When carbon at the oxygen position in wurtzite ZnO (charge +1, spin 3/2, about C3v symmetry, nucleus: Zn with 3 O at 1.93 Å and 1 C at 2.17 Å, 2.17 Å from the atom with the most spin) is calculated with r2SCAN on HSE06 geometries (remark: this charge is never the stable one), the quadrupole coupling constant of ⁶⁷Zn is 34.7 MHz and the net spin within the atom's Voronoi cell is 0.107 electrons. We ran r2SCAN on HSE06 geometries on a pair made of an oxygen vacancy defect and lithium at the zinc position in InGaZnO4 (space group P2/m) (Ga and Zn ordered in rows, charge 0, spin 1/2, on the O site with 3 In and 1 Zn at a mean 2.12 Å, about Cs symmetry, nucleus: Zn with 4 O at 1.97 to 2.03 Å, 4.85 Å from the atom with the most spin) (remark: this charge is never the stable one) and found that its quadrupole coupling constant of ⁶⁷Zn is 5.89 MHz and its net spin within the atom's Voronoi cell is 0.006 electrons. We ran HSE06 on Al on Si's site next to Zn on Si's site in diamond cubic Si (space group Fd-3m) (charge 0, spin 1/2, about Cs symmetry, nucleus: Zn with 3 Si at 2.32 to 2.39 Å and 1 Al at 2.88 Å, part of the defect, 2.39 Å from the atom with the most spin) (remark: the cell is far too small for this state) and found that its quadrupole coupling constant of ⁶⁷Zn is 57.8 MHz, its electric field gradient asymmetry parameter is 0.58, its net spin within the atom's Voronoi cell is 0.088 electrons, its s-orbital spin population in the atom's PAW sphere is -0.002 electrons, its p-projected spin magnetization within the atom's PAW sphere is 0.047 electrons and its d-orbital spin population in the atom's PAW sphere is 0.006 electrons.